| compound | space group | system | theory | density of states N(E) averaged over approximately EF ± 0.4 eV [states/eV per atom] |
|---|---|---|---|---|
| MgTiRh4Zn2 | P4/mmm | P4/mmm ordered phase, 33% dissimilar pairs | DFT-HSE06 | 0.272 |